1. BaHg2I2 (barium mercury iodide) (P-3m1, no. 164), element: Ba: r²SCAN+rVV10, harmonic frequency of the lowest optical phonon at the zone's centre by r2SCAN with dispersion forces (negative if imaginary) 19 cm⁻¹, highest phonon at Γ without the LO shift by r2SCAN 108 cm⁻¹, lowest phonon among the waves that double the cell (negative if imaginary) by r2SCAN -18 cm⁻¹, most imaginary phonon (negative, or 0 if there is none) by r2SCAN -18 cm⁻¹, top of the phonon spectrum by r2SCAN 122 cm⁻¹
2. TlScS2 (P63/mmc), element: Tl: r²SCAN+rVV10, harmonic frequency of the lowest optical phonon at the zone's centre by r2SCAN with dispersion forces (negative if imaginary) 35 cm⁻¹, highest phonon at Γ without the LO shift by r2SCAN 373 cm⁻¹, lowest phonon among the waves that double the cell (negative if imaginary) by r2SCAN 24 cm⁻¹, most imaginary phonon (negative, or 0 if there is none) by r2SCAN 0 cm⁻¹, top of the phonon spectrum by r2SCAN 373 cm⁻¹, mean phonon frequency by r2SCAN 174 cm⁻¹
3. TlScSe2 (P63/mmc), element: Tl: r²SCAN+rVV10, harmonic frequency of the lowest optical phonon at the zone's centre by r2SCAN with dispersion forces (negative if imaginary) 31 cm⁻¹, highest phonon at Γ without the LO shift by r2SCAN 302 cm⁻¹, lowest phonon among the waves that double the cell (negative if imaginary) by r2SCAN 18 cm⁻¹, most imaginary phonon (negative, or 0 if there is none) by r2SCAN 0 cm⁻¹, top of the phonon spectrum by r2SCAN 303 cm⁻¹, mean phonon frequency by r2SCAN 124 cm⁻¹